crystal  system  method  remark  theoretical mean energy of the majority-spin V d level in the gap above the valence band edge [eV]  theoretical minimum energy of the spin-majority V d level in the band gap, measured from the valence band maximum [eV]  theoretical E_top of the majority-spin V d gap level − E_VBM [eV]  electron filling of the spin-majority V d-derived gap level [%]  V weight of the majority-spin V d level in the band gap [%]
substitutionally V-doped HfS2 (P-3m1, 2.08% of Hf sites, 3.1×10²⁰ cm⁻³)  bulk layered crystal, periodic array of neutral dopants, at the undoped r2SCAN+rVV10 lattice, no spin-orbit coupling  LAK on r2SCAN+rVV10 geometries  not checked against measurements  0.70  0.68  0.72  0.0  80
InGaZnO4 (space group R3m) doped with 1.4×10²¹ cm⁻³ V on 11.1% of the Zn sites  crystal with Ga and Zn in separate layers, periodic array of neutral dopants, at the undoped r2SCAN lattice, no spin-orbit coupling  HSE06 on r2SCAN geometries  not checked against measurements  1.51  1.50  1.53  100  77